DFT results

Task: estimate the r2SCAN result for Mg on Si's site at the 90° Shockley partial in Si [Fd-3m] (Burgers vector 1/6⟨112⟩, line along ⟨110⟩, glide plane (111), core structure: glide set, with the single-period reconstruction, one defect per 15.4 Å of line) (remark: this method missed its lab check).
Answer: binding energy to the dislocation (positive = attractive) for a mid-gap Fermi level, charge state 0 at the core and -1 in the bulk 1.44 eV, segregation energy to the dislocation for charge state 0, sign chosen so that positive means attraction 1.55 eV, segregation energy to the dislocation for charge state -1, sign chosen so that positive means attraction 1.25 eV and segregation energy to the dislocation for charge state -2, sign chosen so that positive means attraction 1.23 eV

Task: estimate the r2SCAN result for an O atom (bonded to 3 Ga; 2.80 Å from the defect) at an O vacancy (charge 0; the missing O was bonded to 3 Ga and 1 Zn; nearest metals Ga at 1.6 Å, Ga at 1.8 Å, Ga at 2.1 Å, Zn at 2.7 Å and Ga at 3.5 Å) in Ga-Zn-O in the amorphous phase (Ga:Zn at. ratio 5:1) (remark: not checked against measurements; a learned potential made the glass; with the core hole its sign may differ).
Answer: initial-state oxygen 1s core-electron binding energy minus its mean value in the film without defects 0.01 eV and O 1s binding energy shift in the initial-state approximation, relative to the same atom without the defect 0.14 eV

Q: What does PBEsol give for N diffusing interstitially in fluorite CaF$_{2}$ (path: the lowest for long-range travel, charge -1) (remark: a rival form or path lies close; the supercell may bias an open shell's anisotropy; not checked against measurements)?
A: The ΔP$_{min}$, lowest principal value of the transition-state elastic dipole tensor less the orientational average of the ground-state one (P > 0 for expansion) is 1.2 eV, the intermediate principal component of the activation elastic dipole, saddle point minus orientation-averaged ground state (positive if it expands the crystal) is 3.7 eV and the largest principal value of the saddle-point elastic dipole tensor relative to the orientationally averaged ground-state dipole tensor (positive for lattice expansion) is 4.2 eV.

Task: estimate the HSE06 result for Cu on Zn's site next to Sn on Zn's site in wurtzite ZnO [P63mc] (charge +2, spin 1/2, about C1 symmetry, nucleus: Sn with 4 O at 1.95 to 1.96 Å, part of the defect, 3.49 Å from the atom with the most spin) (remark: rough, as it's sensitive to the k-mesh; the isotropic part lacks core polarization).
Answer: Fermi contact term of the ¹¹⁹Sn hyperfine interaction 6.34 MHz and anisotropic ¹¹⁹Sn hyperfine coupling constant b (A∥ = a + 2b) -0.73 MHz

Task: estimate the HSE06 result for Co on Ti's site in tetragonal SrTiO3 [I4/mcm] (net spin 2 μB at charge +1 and 1 μB at charge 0) (remark: the same atoms are lower as another defect; the spin is unsure; depends on the cell's size; may include a distortion of the host itself; such values missed their lab check).
Answer: luminescence band width at 0 K for capture of an electron by the defect with charge +1 0.52 eV

Q: What does HSE06 on r2SCAN+rVV10 geometries give for the polar Pca2₁ phase of HfO$_{2}$ with 6.25 cat.% Y and compensating vacancies on 1.56% of O sites (ε$_{xx}$ = ε$_{yy}$ = 0% referred to the polar phase's (001) plane, this phase's own lowest-energy orientation, one SQS realization, Hf$_{30}$Y$_{2}$O$_{63}$) (remark: not checked against measurements)?
A: The relative energy (polar Pca2_1 film = 0) is 0.0 meV per formula unit.

Task: estimate the DD-RSH-CAM result for a Ni$_{i}$ center in Al$_{7}$BN$_{8}$ [Cm] (alloy with an ordered atomic arrangement) (remark: a lower state may be missing; less sure for a partly filled d or f shell; a charge may not be stable; the carriers may be the host's own; this method missed its lab check).
Answer: charge-state transition level (1−/0) referenced to the VBM 5.20 eV, charge-state transition level (1−/0) under the CBM 0.70 eV, charge-state transition level (2−/1−) referenced to the VBM 5.37 eV and charge-state transition level (2−/1−) under the CBM 0.53 eV

Q: What does HSE06 + transition-state theory with r2SCAN prefactors give for interstitial H in amorphous In-Ga-Sn-Zn oxide (In:Ga:Sn:Zn = 2:1:1:2) (sample average) (remark: a learned potential made the glass; the activation energy is too high, to judge by measurements on In-Ga-Zn oxides)?
A: The log10 of the effective defect diffusivity in cm²/s at 100 °C, Fermi level at the conduction band minimum, including trapping at charge -1 is -18.6, the log10 of the effective defect diffusivity in cm²/s at 200 °C, Fermi level at the conduction band minimum, including trapping at charge -1 is -14.9, the log10 of the effective defect diffusivity in cm²/s at 300 °C, Fermi level at the conduction band minimum, including trapping at charge -1 is -12.5 and the log10 of the effective defect diffusivity in cm²/s at 400 °C, Fermi level at the conduction band minimum, including trapping at charge -1 is -10.8.